DFT results

Crystal, Space group, Theory, Remark, Formation energy from the elements [eV per atom]
AuCu3-type ScIn3, Pm-3m, DFT-PBEsol, -, -0.37
tetragonal VNbO₄, P4̄2₁m, DFT (LDA), doubtful: it includes the strain energy of another functional's geometry, -2.93
ZrTiGeSi3, C2, DFT-PBE, doubtful: it includes the strain energy of another functional's geometry, -0.47
monoclinic ordered SnS₁.₂₅Se₀.₇₅, Pm, DFT (LDA), doubtful: it includes the strain energy of another functional's geometry, -0.45
orthorhombic ZrTiGe₂Si₂, F222, DFT-PBEsol, doubtful: it includes the strain energy of another functional's geometry, -0.56
orthorhombic IrCo₂Ag, Pmmm, SevenNet-l3i5 (machine-learned potential), -, 0.31
trigonal Si₄C₃Sn, P3m1, PET-MAD-S 1.6 (machine-learned potential), -, 0.35
monoclinic Hf₂W₂N₅, C2/m, DFT-PBEsol, -, -1.14
orthorhombic VWN₂, Imm2, DFT-PBEsol, -, -0.95
monoclinic In₂GaAlSb₄, Cm, PET-OMAD-S+D3(BJ) (machine-learned potential), -, -0.01
In4GaP2Sb3, Cm, PBE+D3, -, -0.19
hexagonal MnCoGe₂, P6/mmm, MACE-MPA-0 (machine-learned potential), -, -0.20